Calculated properties

crystal, symmetry, system, functional, result
SnGe4Pb7, P3m1, -, HSE, N(E) within ~0.4 eV of EF 0.472 states/eV per atom
orthorhombic Mg3WAs3, Cmcm, -, OFR2, N(E) within ~0.4 eV of EF 0.382 states/eV per atom
Ni4Mg2In5Sn, P-42m, -, vdW-DF-cx, N(E) within ~0.4 eV of EF 0.490 states/eV per atom
trigonal ordered SnS0.5Te1.5, P-3m1, cell parameters taken from Mo2STe3, rVV10, N(E) within ~0.4 eV of EF 0.640 states/eV per atom
Co2NiCu3Sn6, R-3, at 8 GPa, r²SCAN, N(E) within ~0.4 eV of EF 0.485 states/eV per atom
monoclinic ordered Ba2Zn0.5Cd0.5, P2/m, -, HSE, N(E) within ~0.4 eV of EF 0.869 states/eV per atom; ω_max(Γ) of the simulation cell 89.91 cm-1; mixing enthalpy with respect to I4/mmm Ba2Zn and I4/mmm Ba2Cd 4.540 meV per atom
Y2AlSi2, C2/m, -, GGA-PBEsol, N(E) within ~0.4 eV of EF 0.475 states/eV per atom
tetragonal MgHfZrIn3, I4/mmm, -, r2SCAN+D3(BJ)-ATM, N(E) within ~0.4 eV of EF 0.472 states/eV per atom
rhombohedral TiTa3Nb2N6, R32, -, r²SCAN, N(E) within ~0.4 eV of EF 0.274 states/eV per atom
Ba2Sr2InGa3Al4, I4mm, +4.5% shear strain between [110] and [001], MS1, N(E) within ~0.4 eV of EF 0.300 states/eV per atom
tetragonal FeIr3, P4/mmm, -, OFR2, N(E) within ~0.4 eV of EF 1.023 states/eV per atom; highest spin magnetic moment among all atomic sites 2.711 μ_B
orthorhombic ordered Ta2W0.5Mo0.5, Amm2, -, r²SCAN, N(E) within ~0.4 eV of EF 0.852 states/eV per atom; ω_max(Γ) of the simulation cell 215.1 cm-1; mixing enthalpy with respect to Cmmm W5Mo and Cmmm Ta5Mo -66.39 meV per atom